Computed values

* monoclinic Nb$_{6}$C$_{5}$, vanadium replacing niobium (site 1 of 2), 1 in 18: r²SCAN+SOC (remark: doubtful: it includes the strain energy of another functional's geometry) substitution energy E$_{sub}$ 0.51 eV
* monoclinic yttrium bismuth telluride Y$_{3}$BiTe$_{2}$ [C2/m]: GGA-PBEsol (remark: doubtful: it relaxed to a cell whose proportions differ from the given one's by over 8%) bulk elastic modulus 65 GPa